Simulation summary

With HSE06 hybrid DFT, we obtain for bismuth zinc manganese oxide (Bi2ZnMnO6) (P4mm, No. 99) a calculated band gap Eg of 1.85 eV.
With HSE06 hybrid DFT, we obtain for V(CO3)2 (P-1) a calculated band gap Eg of 2.67 eV.
With HSE06 hybrid DFT, we obtain for cobalt palladium selenide (Co2PdSe4) (Fd-3m, No. 227) a calculated band gap Eg of 0.00 eV.
With HSE06 hybrid DFT, we obtain for calcium tin vanadium oxide (Ca2SnVO6) (P2_1/c, No. 14) a calculated band gap Eg of 2.76 eV.